1. monoclinic ZrO2 [P21/c], C on O's site next to Si on Zr's site, charge -2, at a 4-fold site of O, C1 symmetry, local vibrational mode: the 2nd highest of 2: RPBE at r2SCAN's lattice (remark: its lab check passed, but had no case like this; the structure may be metastable in r2SCAN; may lie within the host's longitudinal optical band) harmonic wavenumber 830 cm-1
2. hexagonal InN, C-on-In substitution (C_In), charge +1, C relaxed off the site, no free-carrier scattering, 1e20 defects/cm³: PBEsol (partly with r2SCAN force constants) + T-matrix and Boltzmann transport (remark: the same calculation in r2SCAN missed its lab check on dopants that give free carriers; the defect's scattering is probably a little low; from a small supercell, whose images affect the defect strongly; the host's gap nearly or wholly closes in this functional) mean phonon-defect scattering rate from the force-constant change alone (0.5 THz) 0.19 ns⁻¹, mean phonon-defect scattering rate from the force-constant change alone (1 THz) 7.0 ns⁻¹, mean phonon-defect scattering rate from the force-constant change alone (1.5 THz) 110 ns⁻¹, mean phonon-defect scattering rate from the force-constant change alone (2 THz) 59 ns⁻¹, mean phonon-defect scattering rate from the force-constant change alone (3 THz) 93 ns⁻¹, mean phonon-defect scattering rate from the force-constant change alone (4 THz) 98 ns⁻¹
3. N_O defect in a-Ga-Zn-O (Ga/Zn = 2/1), mean over sites, Fermi level at the conduction band minimum, against ½N2 and ½O2: HISS (remark: a learned potential made the glass; not checked against measurements, and a related check on crystals missed) formation energy (charge +1) 6.76 eV, formation energy (charge -1) 3.00 eV
4. gaseous Zn(OH), name: hydroxozinc: binary-encounter-Bethe (BEB) theory on G0W0 levels//ωB97X-D3(BJ) (remark: not checked against measurements) electron energy at the peak of the ionization cross section 94 eV
5. a-InGaZnO₄ (cooling rate 270 K/ps), O atom (bonded to 1 In and 2 Ga; 3.73 Å from the defect) at an O vacancy (charge +2; the missing O was bonded to 1 In and 2 Ga; nearest metals Ga at 2.0 Å, In at 2.1 Å, In at 2.8 Å, Ga at 3.0 Å and Ga at 3.1 Å): HSE06 on r2SCAN geometries (remark: such values missed their lab check; a learned potential made the glass) quadrupole coupling C_Q of ¹⁷O 6.59 MHz
6. otherwise H-covered 3C-SiC(001)-2×1, reaction SiH3* + H* → SiH2* + H2(g) (elimination from an adsorbed fragment; the group's H leaves with the other site's H) at the two atoms of one dimer (Si-SiH3 and Si-H), 1.52 nm² cell: r2SCAN+rVV10 zero-point correction to the activation barrier -0.11 eV
7. bixbyite Y₂O₃, Fe-on-Y substitution (Fe_Y), on the 8a site with 6 O neighbours at a mean 2.28 Å: r2SCAN with HSE06 band edges (remark: less sure for a partly filled d or f shell; the carriers may be the host's own; a charge may not be stable; the host's gap may be too narrow; this method missed its lab check) transition level above valence band (-1/-2) 5.29 eV, transition level below conduction band (-1/-2) 0.37 eV
8. Ga-Zn-O in the amorphous phase (Ga:Zn at. ratio 5:1), O atom (neighbours Ga at 1.87 Å (which has 5 O), Zn at 1.90 Å (3 O), Ga at 1.92 Å (6 O)), defect-free, quenched sample 4: LAK ΔSCF on r2SCAN geometries (remark: not checked against measurements; a learned potential made the glass) core-level O 1s binding-energy shift (relative to its element's mean in the defect-free film) -0.31 eV
9. initially bare Nb(110), after adsorbing 3.3 H per nm², 0.92 nm² cell: RPBE//r2SCAN+rVV10 (remark: r2SCAN+rVV10 missed its lab check on level shifts) work function 4.31 eV, change in work function from the unmodified surface -0.08 eV
10. bare Ge(100)-p(2×2), buckled-dimer reconstruction, reaction Ti(NMe2)3* → Ti(NMe2)2* + NMe2* (further dissociation; following Ti(NMe2)4 → Ti(NMe2)3* + NMe2*; the grafted Ti is bonded to one Ge of the surface), 1.28 nm² cell: RPBE//r2SCAN+rVV10 (remark: not checked against measurements; the reference surface isn't in its lowest form) reaction energy 2.91 eV, reaction energy (to the product, at the best site found) 1.18 eV
11. the gas-phase protolysis GeCl2F2 + HF → GeClF3 + HCl: PBE0-D3(BJ)//ωB97X-D3(BJ) reaction enthalpy at 298 K 10.4 kJ/mol
12. ALD surface step CH₃OH* + Cl* → CH₃O* + HCl* on Rh(211) with 5.6 nm⁻² of preadsorbed Cl, 1.07 nm² cell: rev-vdW-DF2 (remark: not checked against measurements) reaction energy (each species adsorbed separately) 0.89 eV
13. A-type La₂O₃, Pt interstitial (Ptᵢ), with the pure elements as reservoirs: r2SCAN with HSE06 band edges (remark: a lower state may be missing; not checked against measurements) formation energy with Fermi level in mid gap 3.89 eV, most stable charge with Fermi level in mid gap 0.00 e
14. H₂O adsorbed on the Ru(0001) surface precovered with 2.9 × 10^14 CH₂CHCH₂/cm², 1.02 nm² cell: RPBE//rev-vdW-DF2 (remark: the same calculation in rev-vdW-DF2 missed its lab check on clean surfaces) adsorption energy (negative if bound) 0.15 eV
15. (100) facet of HfF₄, ligand transfer F* + SiI4 → I* + SiFI3, which hands I to a top Hf atom (originally bonded to 6 F), 1.52 nm² cell: transition-state theory on ωB97M-V//r2SCAN+rVV10 (remark: r2SCAN+rVV10 missed its lab check on barriers) log10 of the rate of crossing the barrier in s⁻¹ (from the gas at 1 Torr, per free site, 150 °C) -3.8, log10 of the rate of crossing the barrier in s⁻¹ (from the gas at 1 Torr, per free site, 250 °C) -3.3, log10 of the rate of crossing the barrier in s⁻¹ (from the gas at 1 Torr, per free site, 350 °C) -2.9, log10 of the rate constant of crossing the barrier in s⁻¹ (from the adsorbed state, 150 °C) 1.3, log10 of the rate constant of crossing the barrier in s⁻¹ (from the adsorbed state, 250 °C) 3.3, log10 of the rate constant of crossing the barrier in s⁻¹ (from the adsorbed state, 350 °C) 4.7
16. adsorbate-free Ir(111), Se atom (bonded to 2 H, and to Ir of the surface) of intact adsorbed H2Se, coverage 0.98 per nm²: r2SCAN on r2SCAN+rVV10 geometries (remark: at best metastable, as a reacted form is lower) Bader charge of Se (ground state) 0.38 e, Bader charge of Se (with the core hole, counting its charge) 0.21 e, adsorbate's gain of Bader electrons with the core hole (which overstates the charge transfer) 0.73